Simulation summary

Ru2Si in Pnma by r2SCAN meta-GGA (remark: not checked against measurements) => bulk ballistic conductance per unit area along [001] at room temperature 0.542 ×10¹⁵ S/m²
nickel monoaluminide in Pm-3m by RPBE on rescaled r2SCAN geometries (remark: not checked against measurements) => bulk ballistic conductance per unit area along [111] at room temperature 1.05 ×10¹⁵ S/m²
molybdenum phosphide in P-6m2 by r2SCAN meta-GGA (remark: not checked against measurements) => bulk ballistic conductance per unit area along [11-20] at room temperature 0.600 ×10¹⁵ S/m²
IrSi in Pnma by r2SCAN meta-GGA (remark: not checked against measurements) => bulk ballistic conductance per unit area along [10-1] at room temperature 0.259 ×10¹⁵ S/m²
tantalum phosphide in I4₁md by PBEsol + non-self-consistent spin-orbit coupling on rescaled r2SCAN geometries (remark: not checked against measurements) => bulk ballistic conductance per unit area along [110] at room temperature 0.0382 ×10¹⁵ S/m²
niobium phosphide in I4₁md by RPBE on rescaled r2SCAN geometries (remark: not checked against measurements) => bulk ballistic conductance per unit area along [010] at room temperature 0.0620 ×10¹⁵ S/m²
Al1 Ir1 in Pm-3m by RPBE on rescaled r2SCAN geometries (remark: not checked against measurements) => bulk ballistic conductance per unit area along [110] at room temperature 0.321 ×10¹⁵ S/m²
titanium nitride in Fm-3m by RPBE on rescaled r2SCAN geometries (remark: not checked against measurements) => bulk ballistic conductance per unit area along [1-21] at room temperature 1.26 ×10¹⁵ S/m²
NiSi2 in Fm-3m by r2SCAN meta-GGA (remark: not checked against measurements) => bulk ballistic conductance per unit area along [10-1] at room temperature 0.551 ×10¹⁵ S/m²
tantalum nitride in P-6m2 by PBEsol on rescaled r2SCAN geometries (remark: not checked against measurements) => bulk ballistic conductance per unit area along [1-100] at room temperature 0.0464 ×10¹⁵ S/m²
Co in Fm-3m by RPBE on rescaled PBEsol geometries (remark: not checked against measurements) => bulk ballistic conductance per unit area along [111] at room temperature 1.56 ×10¹⁵ S/m²
WC in P-6m2 by PBEsol on rescaled r2SCAN geometries (remark: not checked against measurements) => bulk ballistic conductance per unit area along [1-210] at room temperature 0.303 ×10¹⁵ S/m²